- Ge2S5SeTe [No. 8]: rev-vdW-DF2 formation energy -0.17 eV per atom
- Sc4Y4As4BiSb3 [R3m]: r2SCAN+SOC (remark: doubtful: it includes the strain energy of another functional's geometry) formation energy -1.43 eV per atom